DFT results

DFT (r2SCAN) predicts that Sc2MgTiB4N2 (R3m) has a V/N of 10.0 A^3/atom.